First-principles data

In2AlGaO6 (R3); RPBE; ΔE_mix vs. R32 InGaO3 and R32 InAlO3: -1.015 meV per atom